With DFT (r2SCAN), we obtain for CsRb₂GdF₆ (C2/m) an average electron effective mass of 0.55 m_e. With DFT (r2SCAN), we obtain for KSr2Ta3O10 (P4/mmm) an average electron effective mass of 0.44 m_e.